Simulation summary

Task: estimate the DFT (r2SCAN) result for interstitial phosphorus (Pᵢ) diffusion in molybdenum silicide (MoSi₂) (I4/mmm) (on the way P takes a site of Si and pushes that atom out, at the highest saddle for diffusion along [001], P next to 2 Si and 4 Mo, host Si displaced off the lattice sites).
Answer: minimum P-Si distance 2.10 Å, minimum P-Mo distance 2.27 Å, distance from P to the nearest ideal Si lattice site (vacant) 1.32 Å and P jump distance 2.91 Å